First-principles data

| Compound | Case | Functional | Remark | Energy relative to the monoclinic film [meV per formula unit] |
|---|---|---|---|---|
| polar orthorhombic ZrO2 (space group 29) with cation-site Ga at 12.5% and compensating O vacancies on 3.12% of the O sublattice | clamped to the polar phase's (001) plane at +2% biaxial strain, in its own lowest orientation, one quasi-random Zr28Ga4O62 cell | DFT-PBEsol | not checked against measurements; the best-oriented polar phase is strongly distorted | 31.8 |
| La-substituted Pbca ZrO2 (antipolar orthorhombic), La/(all cations) = 12.5%, compensating O vacancy site fraction = 3.12% | clamped to the polar phase's (111) plane at +2% biaxial strain, in its own lowest orientation, one quasi-random Zr28La4O62 cell | DFT-PBEsol | not checked against measurements | -18.6 |